Simulation summary

- Co3Si (cobalt silicide) (P63/mmc), Ir at the Si position, 1 out of 6: r2SCAN density of states within about 0.4 eV of the Fermi level 1.195 states/eV per atom